Hf₄AgCu [C2/m], -3% [001] uniaxial strain by GGA-PBEsol => volume per atom 18.8 Å^3/atom
hawleyite (CdS), biaxially strained by +3% in the (001) plane by r²SCAN+D4 => lowest optical phonon frequency at Γ (imaginary shown as negative) 215.9 cm⁻¹, ⟨ε∞⟩ 5.532, direction-averaged n(0) 2.352; vs expt.: unstrained CdS (hawleyite, F-43m): refractive index 2.5 (at 589 nm); unstrained CdS (zincblende, F-43m): electronic permittivity 5.27
MgZnBi₄O₁₂ [Pm], +1.6% biaxial strain parallel to (001), zero out-of-plane strain by r²SCAN+D3(BJ) => calculated energy gap 0.33 eV
PbCdSeTe [R3m], +1.6% [0001] uniaxial strain by PET-OMat-S (machine-learned potential) (remark: without LO-TO splitting) => top zone-centre optical mode 127 cm⁻¹
Al₄AsSb₃ [Cm], +1.5% biaxial strain parallel to (010), zero out-of-plane strain by GGA-PBEsol => hole eff. mass (directional harmonic avg.) 0.166 m_e, energy relative to the unstrained structure 5.073 meV/atom, average in-plane stress (σxx + σyy)/2 (tensile > 0) 1.947 GPa
Ni₂GeSi [Pmn2₁] by RPBE => density of electronic states g(E) within roughly 0.2 eV on either side of the Fermi level 0.313 states/eV per atom
Si₂GeO₆ [C2], biaxially strained by -3% in the (001) plane by SCAN => calculated smallest valence-to-conduction band gap at the same k-point 5.348 eV
In₃Ga₂AlP₆ [Cm], -1% [100] uniaxial strain by r²SCAN => hole eff. mass (directional harmonic avg.) 0.237 m_e, energy relative to the unstrained structure 1.027 meV/atom, axial stress under uniaxial loading (tensile positive) -1.366 GPa
InGaO₃ [R-3], shear strain of +3.38% between the [1-100] and [11-20] directions by GGA-PBE => me* 0.17 m_e
PtPdTe₄ [C2/m], biaxially strained by -0.8% in the (001) plane by GGA-PBEsol => a-axis length 12.28 angstrom, unit cell dimension b 4.005 angstrom, unit-cell edge length c 7.031 angstrom, density 9.412 g/cm3, mean nearest-neighbour (NN) spacing 2.689 angstrom, minimum distance from Pd to its nearest neighbors 2.692 angstrom
WMoO6 [Amm2], +1.12% shear strain between [010] and [001] by HSE => calculated energy gap 2.61 eV
GeBi₃GaSe₇ [P3m1] by rVV10 (remark: doubtful: the gap is so narrow that the bands may be crossed or inverted) => calculated smallest valence-to-conduction band gap at the same k-point 0.314 eV
SnSi₂O₆ [C2], -3% [100] uniaxial strain by rigid-ion Morse (force field) => energy relative to the unstrained structure 1.702 meV/atom, axial stress under uniaxial loading (tensile positive) -1.141 GPa
GeSSe [P3m1] by LDA => volume per atom 20.0 Å^3/atom
LaScO₃ [P3m1], pressure: 4 GPa by rSCAN => me* 1.00 m_e
β-Si₃N₄, starting from the P63/m structure by SCAN => calculated energy gap 4.88 eV; vs expt.: Si3N4 (c (cubic), Fd-3m): band gap 4.8 eV